DFT results

With r2SCAN, we obtain for Sc₂ZrCo₉ (R3̄m) a calculated band gap of 0.0 eV.
With r2SCAN, we obtain for YTiO3F (C2/m) a calculated band gap of 4.0 eV.